According to PBEsol0, Pb3 S1 Te2 (No. 63) (remark: doubtful: it includes the strain energy of another functional's geometry) has a total energy with respect to the I4/mmm-ordered phase of -4.010 meV per atom.
According to DFT (LDA), AgZr2 (Cmcm) (remark: doubtful: it includes the strain energy of another functional's geometry) has a total energy with respect to the I4/mmm-ordered phase of 101.0 meV per atom.